First-principles data

At the r2SCAN level, Fe2CoB2 (space group P4/mbm) shows a principal component of the electric field gradient at the boron site of -0.31 ×10²¹ V/m², a B quadrupolar asymmetry parameter η_Q of 0.76, a B quadrupolar coupling magnitude of 0.307 MHz and a highest nuclear quadrupole resonance frequency of boron of 0.167 MHz. According to r2SCAN, Ca5MnS6 (space group C2/m) has a principal component of the electric field gradient at the manganese site of -0.34 ×10²¹ V/m², a Mn quadrupolar asymmetry parameter η_Q of 0.28, a Mn quadrupolar coupling magnitude of 2.70 MHz and a highest nuclear quadrupole resonance frequency of manganese of 0.799 MHz. At the r²SCAN+rVV10 level, TlCeZnSe3 (space group Cmcm) shows a nearest-neighbour bond length d(Zn–Se) of 2.43 Å, a nearest-neighbour bond length d(Ce–Se) of 2.96 Å and a nearest-neighbour bond length d(Tl–Se) of 3.35 Å. According to r2SCAN, Ba2In3Sn (space group Pmm2) has a hyperbolic window width of 0.00 eV and an interband ε_2 averaged over 800–2500 nm of 15. According to r2SCAN, Pr2Pd2Cd (space group P4/mbm) has a volume-specific absorption cross-section σ_abs/V of a small sphere in H₂O (400–700 nm) of 19 μm²/μm³ and a volume-specific absorption cross-section σ_abs/V of a small sphere in H₂O (700–1350 nm) of 6.0 μm²/μm³. According to r2SCAN, Sc5Ir6Ga (space group Immm) has a g(E_F) of 0.098 per eV per atom. At the r2SCAN level, Sc5Hf2Zr4 (space group C2/m) shows a (ρλ)_max (worst transport axis) of 22.1 ×10⁻¹⁶ Ω m². According to r²SCAN+SOC, CsTiPS5 (space group P-1) has a spin splitting ΔE_VB of 0.00 meV, a spin-splitting parameter α of the valence band of 0.00 eV Å, a conduction-band spin splitting Δ_c of 0.00 meV and a k-linear conduction-band spin-splitting coefficient of 0.00 eV Å. At the r2SCAN level, Ca2Zn3Sn (space group Fmmm) shows a Zn 3d electron count per atom (filled states) of 10, an occupied Zn 3d band center relative to the Fermi level of -7.33 eV, a Sn 5s electron count per atom (filled states) of 1.7, an occupied Sn 5s band center relative to the Fermi level of -7.43 eV, a Sn 5p electron count per atom (filled states) of 4.2 and an occupied Sn 5p band center relative to the Fermi level of -2.14 eV. At the r2SCAN level, Y3MnPt12 (space group P4/mmm) shows a density of states at the Fermi level with spin-orbit coupling of 0.78 per eV per atom and a binding energy per atom relative to free atoms (SOC included) of 5.69 eV per atom. At the r²SCAN+rVV10 level, C16H24O6 (space group P-1) shows a hole eff. mass (16° from bc-plane normal) of 2.9 m₀ and an effective mass of holes in the b direction of 3.3 m₀. At the r2SCAN level, MgCu5Au6 (space group Immm) shows a plasma frequency ω_p of 7.87 eV, a Fermi velocity v_F (rms) of 11.1 ×10⁵ m/s, a ρ·λ of 9.07 ×10⁻¹⁶ Ω m², a minimum plasma frequency of 7.51 eV, a largest intraband plasma frequency of 8.15 eV and a best-axis ρλ of 8.46 ×10⁻¹⁶ Ω m². According to r2SCAN, Mg14InBi (space group P-6m2) has a g(E_F) of 0.35 per eV per atom. At the r2SCAN level, ScTiAs2 (space group R-3m) shows a Sc 3d electron count per atom (filled states) of 1.9, an occupied Sc 3d band center relative to the Fermi level of -3.02 eV, a Ti 3d electron count per atom (filled states) of 2.8, an occupied Ti 3d band center relative to the Fermi level of -2.60 eV, an As 4s electron count per atom (filled states) of 1.6 and an occupied As 4s band center relative to the Fermi level of -11.48 eV. At the r²SCAN shifted to the HSE06 gap level, alpha-LiUO2(AsO4) (space group P-1) shows a principal refractive index at 589 nm (38° from a) of 1.79, a refractive index at 589 nm in a direction 35° from the b axis of 1.82 and a refractive index at 589 nm at 52° to the c axis of 1.86. At the r²SCAN+SOC level, Tl5ScS4 (space group C2/m) shows a spin splitting ΔE_VB of 0.00 meV, a spin-splitting parameter α of the valence band of 0.00 eV Å, a conduction-band spin splitting Δ_c of 0.00 meV and a k-linear conduction-band spin-splitting coefficient of 0.00 eV Å. At the r²SCAN+rVV10 level, antimony monohydride (SbH) (space group C2/m) shows a H quadrupolar coupling magnitude of 0.222 MHz and a highest nuclear quadrupole resonance frequency of hydrogen of 0.167 MHz. According to r²SCAN+rVV10, Ba2LaAl2Sb4 (space group C2/m) has an interband ε_2 at 3 eV of 14 and an interband ε_2 at 5 eV of 9.0. At the r2SCAN level, LuGaO3 (space group P63/mmc) shows a bulk-to-shear modulus ratio of 2.28, a speed of sound (longitudinal) of 6.10 km s⁻¹, a speed of sound (transverse waves) of 3.21 km s⁻¹, an average sound velocity of 3.59 km s⁻¹, a characteristic Debye temperature Θ of 468 K and a minimum lattice thermal conductivity κ_min of 1.3 W m-1 K-1. At the r2SCAN level, Sr2Ru2CP2 (space group C2/m) shows a heat of formation of -0.81 eV per atom. At the r2SCAN level, Sr2Ir3 (space group Cmce) shows a density of states at the Fermi level with spin-orbit coupling of 0.59 per eV per atom. At the HSE06 level, Cs2GaTiS4 (space group Fddd) shows a theoretical smallest valence-to-conduction band separation at the same k-point of 2.19 eV. According to r2SCAN, NaAgCaF4 (space group Imma) has an energy above the convex hull of 87 meV per atom, an E_coh of 4.27 eV per atom and a density ρ of 3.70 g/cm³. According to r²SCAN+U, Na2PbUF8 (space group Pmmm) has a nearest-neighbour bond length d(U–F) of 2.22 Å, a nearest-neighbour bond length d(Na–F) of 2.31 Å and a nearest-neighbour bond length d(Pb–F) of 2.47 Å. At the r2SCAN level, Sc4Au3Ga (space group R-3m) shows a (ρλ)_max (worst transport axis) of 16.5 ×10⁻¹⁶ Ω m². According to r2SCAN, Hf2Ni3Ga5 (space group Cmc21) has a (ρλ)_max (worst transport axis) of 70.1 ×10⁻¹⁶ Ω m². According to r²SCAN+U, NaIn2WF8 (space group C2/m) has an electron density-of-states effective mass of 1.9 m₀, a N_c at 300 K of 6.6e+19 cm^-3, a splitting between the lowest CB and the next like-spin CB of 0.54 eV, a hole effective mass of 1.2 m₀, a hole density-of-states effective mass of 4.9 m₀ and a N_v at 300 K of 2.7e+20 cm^-3. At the r²SCAN+U level, VAsO2Br (space group P21/m) shows a ⟨q_Bader⟩(V) of 1.47 e, a ⟨q_Bader⟩(As) of 1.77 e, a ⟨q_Bader⟩(O) of -1.28 e and a ⟨q_Bader⟩(Br) of -0.69 e. According to r²SCAN+rVV10, SrPb2USe6 (space group R3) has an atomic volume of 31.4 Å³ per atom. According to r2SCAN, Pd2CuGa (space group I4/mmm) has a Pd 4d electron count per atom (filled states) of 9.3, an occupied Pd 4d band center relative to the Fermi level of -3.50 eV, a Cu 3d electron count per atom (filled states) of 9.8, an occupied Cu 3d band center relative to the Fermi level of -2.65 eV, a Ga 4s electron count per atom (filled states) of 1.2 and an occupied Ga 4s band center relative to the Fermi level of -7.27 eV. At the r²SCAN+rVV10 level, Rb3LaTb2Se6 (space group C2/m) shows an electron density-of-states effective mass of 1.3 m₀, a N_c at 300 K of 3.9e+19 cm^-3, an energy separation to the next conduction band of 0.28 eV, a hole effective mass of 0.86 m₀, a hole density-of-states effective mass of 1.6 m₀ and a N_v at 300 K of 4.9e+19 cm^-3. At the r2SCAN level, Mg4In2Ga (space group Cmcm) shows a real part of the relative permittivity at 633 nm of -25 and an absorptive part ε_2 of the complex permittivity for 633 nm light of 28.